Within r2SCAN+rVV10, barium iron niobate (Ba2FeNbO6) (P4/mmm) (remark: not the ground state) is found to have an atomic volume of 13.3 Å3/atom.
3R-MoSSe (R3m) (uniaxially strained by +1% along [11-20]) was studied in HSE06@PBE, where its computed smallest valence-to-conduction band gap at the same k-point equals 2.111 eV.
V2N3 (P-3m1) was studied in PET-OMat-S (machine-learned potential), where its ΔE_f equals -0.85 eV per atom.
A 2D slab of SnSSe was studied in DFT-LDA, where its average in-plane Young's modulus Y_2D equals 67.32 N/m.